First-principles data

* hexagonal Ge2MnNi3 (space group No. 194): r²SCAN L* 77, CIELAB a* (+ red, − green) 2, CIE b* 7, C* value in CIELAB color space 8